Simulation summary

ordered ZnSe0.25S0.75 [No. 215] by r2SCANh (remark: doubtful: it includes the strain energy of another functional's geometry) → ΔE_mix vs. F-43m ZnS and F-43m ZnSe 5.360 meV/atom